Calculated properties

Task: estimate the PET-OMat-S (machine-learned potential) result for tetragonal CaLa (space group P4/mmm) (remark: doubtful: the cell and its end members may not have kept one structure).
Answer: enthalpy of mixing ΔH_mix with respect to pure Fm-3m calcium and Fm-3m lanthanum 115.8 meV atom⁻¹